DD-r²SCAN run on monoclinic hafnia [P2_1/c, #14], Ta_i center, net spin 1 μB at charge -2 and 0 μB at charge -3 (remark: one charge is never the lowest (negative U); the carrier changes its orbital on the way; such barriers missed their lab check, and real ones can be far lower) finished: classical activation energy for electron capture at charge -2, from the CC diagram = 0.08 eV, Marcus activation energy for electron capture by the defect in charge state -2 = 0.03 eV
r²SCAN run on sapphire (aluminum oxide), S_O center, net spin 0 μB at charge +4 and 1 μB at charge +3 (remark: it has rearranged away from the named sites; one charge is never the lowest (negative U); an unsure charge correction; the carrier changes its orbital on the way; from an extrapolated curve; such barriers missed their lab check, and real ones can be far lower) finished: classical activation energy for electron capture at charge +4, from the CC diagram = 0.72 eV
HSE06 run on m-zirconium dioxide, Si_Zr center, net spin 1 μB at charge -1 and 0 μB at charge -2 (remark: such barriers missed their lab check, and real ones can be far lower) finished: classical activation energy for electron capture at charge -1, from the CC diagram = 0.08 eV, Marcus activation energy for electron capture by the defect in charge state -1 = 0.09 eV
DD-r²SCAN run on wurtzite gallium(III) nitride [P6_3mc, #186], Mo_i center, net spin 2 μB at charge +2 and 1 μB at charge +1 (remark: from an extrapolated curve; such barriers missed their lab check, and real ones can be far lower) finished: classical activation energy for electron capture at charge +2, from the CC diagram = 0.05 eV
HISS run on beta-silicon nitride [P6_3/m, #176], Va_N-Va_Si associate, on the N site with 3 Si neighbours at a mean 1.73 Å, net spin 1 μB at charge -2 and 0 μB at charge -3 (remark: one charge is never the lowest (negative U); from an extrapolated curve; such barriers missed their lab check, and real ones can be far lower) finished: classical thermal barrier for hole capture from the 1D configuration-coordinate model, starting charge state -3 = 1.31 eV
HISS run on sinoite (disilicon dinitride oxide), H_i center, net spin 0 μB at charge +1 and 1 μB at charge 0 (remark: a lower electronic state was found; one charge is never the lowest (negative U); the carrier changes its orbital on the way; one vibration describes it poorly; from an extrapolated curve; such barriers missed their lab check, and real ones can be far lower) finished: classical activation energy for electron capture at charge +1, from the CC diagram = 0.13 eV, Marcus activation energy for electron capture by the defect in charge state +1 = 0.19 eV, nonradiative hole capture barrier in the Marcus approximation, charge state 0 before capture = 0.01 eV
HSE06 run on monoclinic gallium(III) oxide, Pt_Ga center, on the Ga site with 6 O neighbours at a mean 2.00 Å, net spin 1 μB at charge 0 and 0 μB at charge -1 (remark: a lower electronic state was found; the carrier changes its orbital on the way; the host also self-traps holes; such barriers missed their lab check, and real ones can be far lower) finished: classical thermal barrier for hole capture from the 1D configuration-coordinate model, starting charge state -1 = 1.74 eV, nonradiative hole capture barrier in the Marcus approximation, charge state -1 before capture = 1.19 eV
HSE06 run on InGaZnO4 [P2/m], interstitial N, with its cations ordered, net spin 2 μB at charge +1 and 1 μB at charge 0, in a metastable form at charge +1 (remark: one charge is never the lowest (negative U); such barriers missed their lab check, and real ones can be far lower) finished: classical activation energy for electron capture at charge +1, from the CC diagram = 0.01 eV, Marcus activation energy for electron capture by the defect in charge state +1 = 0.01 eV, classical thermal barrier for hole capture from the 1D configuration-coordinate model, starting charge state 0 = 0.09 eV, nonradiative hole capture barrier in the Marcus approximation, charge state 0 before capture = 0.05 eV
HISS run on α-quartz silicon dioxide, C_O center, net spin 1 μB at charge -1 and 0 μB at charge -2 (remark: one vibration describes it poorly; such barriers missed their lab check, and real ones can be far lower) finished: classical activation energy for electron capture at charge -1, from the CC diagram = 0.00 eV, Marcus activation energy for electron capture by the defect in charge state -1 = 0.01 eV, nonradiative hole capture barrier in the Marcus approximation, charge state -2 before capture = 2.27 eV
DD-r²SCAN run on zinc blende indium(III) phosphide, Va_P center, net spin 0 μB at charge +1 and 1 μB at charge 0 (remark: one charge is never the lowest (negative U); from an extrapolated curve; such barriers missed their lab check, and real ones can be far lower) finished: classical thermal barrier for hole capture from the 1D configuration-coordinate model, starting charge state 0 = 1.43 eV
DD-r²SCAN run on diamond cubic silicon, Hf_i center, net spin 2 μB at charge +2 and 3 μB at charge +1 (remark: the spin is unsure; from an extrapolated curve; such barriers missed their lab check, and real ones can be far lower) finished: classical thermal barrier for hole capture from the 1D configuration-coordinate model, starting charge state +1 = 0.15 eV
DD-r²SCAN run on 4H-silicon carbide [P6_3mc, #186], Ir_Si center, on the hexagonal site of Si, net spin 1 μB at charge 0 and 2 μB at charge -1 (remark: from an extrapolated curve; such barriers missed their lab check, and real ones can be far lower) finished: classical activation energy for electron capture at charge 0, from the CC diagram = 0.46 eV
r²SCAN run on diamond-cubic germanium [Fd-3m, #227], Va_Ge center, net spin 2 μB at charge -2 and 1 μB at charge -3 (remark: the spin is unsure; one charge would lose its carrier to a band; the carrier changes its orbital on the way; depends on the cell's size; such barriers missed their lab check, and real ones can be far lower) finished: classical activation energy for electron capture at charge -2, from the CC diagram = 0.03 eV, Marcus activation energy for electron capture by the defect in charge state -2 = 0.03 eV, nonradiative hole capture barrier in the Marcus approximation, charge state -3 before capture = 1.38 eV